Simulation summary

InP, Sb_In center, net spin 0 μB at charge +2 and 1 μB at charge +1 by HISS + one-dimensional multiphonon theory with HSE06 coupling (remark: other routes probably dominate; depends on where the coupling is taken; such values missed their lab check badly, and real capture can be far faster) => direct multiphonon-emission cross section for valence-band hole capture at 300 K, q = +1 2.1e-24 cm²
beta-Ga2O3, vanadium incorporated on the Ga sublattice, charge +1, spin 1/2, on the Ga site with 6 O at a mean 2.00 Å, about Cs symmetry, nucleus: Ga with 6 O at 1.92 to 2.15 Å, 3.15 Å from the atom with the most spin, mean of 2 alike by PBEsol on HSE06 geometries => nuclear quadrupole coupling constant (NQCC) of gallium-69 12.0 MHz, ∫(ρ↑ − ρ↓) dV over the atom's Voronoi cell 0.000 electrons
bare Mo(110), C atom (bonded to O and 2 C; one of 2 alike) of intact adsorbed Ru(acac)3, coverage 0.65 per nm² by r2SCAN on r2SCAN+rVV10 geometries (remark: partly dissociated, with a bond stretched by over 18%; at best metastable, as a reacted form is lower) => net Bader charge of the carbon atom in the ground state 0.76 e, CLS_max − CLS_min for C 1s over like atoms (initial state) 0.06 eV
GaN, Mo_i center, charge +1, spin 1/2, about C3v symmetry, nucleus: N with 4 Ga at 1.92 to 2.20 Å and 1 Mo at 2.25 Å, 2.25 Å from the atom with the most spin, mean of 3 alike by HSE => ¹⁴N HFC principal value Aii (lowest in magnitude) -0.88 MHz, ¹⁴N A-tensor eigenvalue of intermediate magnitude -0.91 MHz, largest-magnitude principal value of the ¹⁴N hyperfine tensor 5.69 MHz, core spin-polarisation contribution to the ¹⁴N Fermi contact term -1.97 MHz
bismuth interstitial in hydrogenated silicon nitride glass (SiN:H), 20 at.% hydrogen, charge +2, Fermi level at mid-gap, mean over cells' lowest sites by r2SCAN+rVV10 on r2SCAN geometries (remark: not checked against measurements; the glass is a bond-switching model; the guest binds to a flaw of the glass in some cells) => solution energy relative to bulk Bi 3.48 eV, solution energy (atomic Bi reference) 0.93 eV
α-Al2O3, Cu_i–Ca_Al, charge +2, spin 1, about C1 symmetry, nucleus: Ca with 6 O at 2.05 to 2.33 Å, part of the defect, 3.88 Å from the atom with the most spin by r2SCAN on HSE06 geometries (remark: the isotropic part lacks core polarization) => a_iso for calcium-43 -0.26 MHz, anisotropic ⁴³Ca hyperfine constant b (A∥ = a + 2b) -0.38 MHz
(CH3)3CNH2* on Ir(111) at an acac precoverage of 3.1 nm⁻², 1.61 nm² cell, acac: acetylacetonate by rev-vdW-DF2 (remark: the layer rearranges into a higher form than its reference, and a lower one may exist; the layer has a lower arrangement that the search missed; the search may have missed a lower arrangement of the layer) => net atoms-in-molecules (AIM) charge of the adsorbate 0.23 e, ΔWF on adsorption -0.11 eV, largest harmonic frequency of the adsorbed species 3299 cm⁻¹
interstitial H near the interface of orthorhombic HfO2(100) on amorphous SiO2, 6.4 Å into the amorphous SiO2 from interface 1, bonded to 1 O at charge +1, bonded to 1 Si at charge -1 by TASK (remark: one site in one model; the H stays a proton, with its electrons on the stack's own atoms; its depth differs with its charge; the same calculation in HSE06 missed its lab check) => disproportionation energy U_eff for 2 D^q → D^(q+1) + D^(q−1), q = 0 -0.39 eV
alpha-quartz SiO2 [P3221], Al on Si's site next to Ga on Si's site, charge -1, spin 1/2, about C1 symmetry, nucleus: Si with 4 O at 1.58 to 1.62 Å, 3.91 Å from the atom with the most spin by PBEsol on HSE06 geometries (remark: the isotropic part lacks core polarization) => ²⁹Si Fermi contact term 4.30 MHz, anisotropic part b of the silicon-29 hyperfine interaction (where A∥ = a + 2b) -0.43 MHz
second transition state in the aqueous cleavage of the Hf-O bond of Hf(OH)3-OTi(OH)3 (a cluster model of doped or mixed HfO2) by HF2⁻, 3 further explicit waters, etchant at 1 mol/L, a path on which the metal first binds the new group; at this point: Hf-F forms by ωB97M-V/SMD//B3LYP-D4 => Hf–O(leaving group) Wiberg bond index 0.61, forming-bond Hf–F Wiberg index 0.13
low-density a-InGaZnO4 model with ρ = 4.75 g·cm⁻³, O atom (neighbours Ga at 1.89 Å (which has 4 O), Ga at 1.91 Å (4 O), Zn at 1.95 Å (4 O); 2.12 Å from the defect) at an O vacancy (charge +2; the missing O was bonded to 2 In and 1 Ga; nearest metals Ga at 2.0 Å, In at 2.4 Å, Zn at 2.8 Å, Ga at 2.8 Å and In at 2.8 Å) by LAK with a full core hole on r2SCAN geometries (remark: such values missed their lab check; a learned potential made the glass; includes a lasting rearrangement of the glass) => O K-edge absorption onset shift relative to the same atom without the defect 0.29 eV, defect-induced shift of the same atom's O K-edge absorption centroid -0.03 eV
gaseous In(acac)3, name: tris(acetylacetonato)indium by G0W0@ωB97X-D3(BJ)//ωB97X-D3(BJ) => binding energy of the occupied level numbered 1 from the HOMO, degenerate sets counted once 8.5 eV